First-principles data

According to DFT-HSE06, oxygen vacancy near the a-ZrO2/a-SiO2 interface (within a-ZrO2, 4.7 Å beyond interface 2, first shell of 2 Zr) (remark: one site in one model; a metastable level; the glass itself may hold the carrier; includes a wider rearrangement of the stack; not converged with the cell's size; an unsure charge correction; a lower structure may be missing; this method missed its lab check) has a thermodynamic charge-state transition energy (+2/+1) measured from the valence band top of amorphous ZrO2 of 4.55 eV, an energy from the +2/+1 transition level up to the amorphous ZrO2 CBM of 0.51 eV, a thermodynamic charge-state transition energy (+2/+1) measured from the valence band top of amorphous SiO2 of 5.10 eV and an energy from the +2/+1 transition level up to the amorphous SiO2 CBM of 2.38 eV.